With DD-RSH-CAM, we obtain for a Cd dopant on a Ga site in ordered Ga0.875Al0.125As [F-43m, no. 216] (an ordered alloy, on the 24g site with 4 As neighbours at a mean 2.46 Å) (remark: this method missed its lab check) a highest stable charge of 0.00 e and a lowest stable charge of -1 e.